First-principles data

| Compound | Space group | Case | Method | Result |
|---|---|---|---|---|
| BiScTeO6 | P-31c | holes | HSE06+SOC | S at carrier concentration 1e+18 cm⁻³ and T = 600 K 536 uV/K; S at carrier concentration 1e+19 cm⁻³ and T = 600 K 341 uV/K; S at carrier concentration 1e+20 cm⁻³ and T = 600 K 175 uV/K; S at carrier concentration 1e+21 cm⁻³ and T = 600 K 88 uV/K |
| barium zinc fluoride | Cmc2_1 | negative charge carriers (e⁻) | r2SCAN+SOC | S at carrier concentration 1e+18 cm⁻³ and T = 600 K -502 uV/K; S at carrier concentration 1e+19 cm⁻³ and T = 600 K -306 uV/K; S at carrier concentration 1e+20 cm⁻³ and T = 600 K -130 uV/K |